Computed values

Ag6ScAl5O12 in P-31m, No. 162
functional: MACE-MPA-0 (machine-learned potential)
Hill shear modulus: 65.49 GPa
Young's modulus (Voigt–Reuss–Hill average): 171.6 GPa
elastic modulus C11: 260.8 GPa
elastic modulus C12: 87.13 GPa
elastic modulus C13: 62.95 GPa
elastic modulus C33: 433.3 GPa